DFT results

Crystal	Space group	Functional	Electron effective mass m$_{n}$* (density of states) [mₑ]	Effective density of states at the conduction band edge at 300 K [cm^-3]	Energy separation between the two lowest conduction bands [eV]	Effective mass (holes) [mₑ]	Hole density-of-states effective mass [mₑ]	Valence band effective density of states N$_{v}$ at 300 K [cm^-3]
C10H18CaO5	P-1	r2SCAN+rVV10	7.5	5.2e+20	0.02	46	20	2.3e+21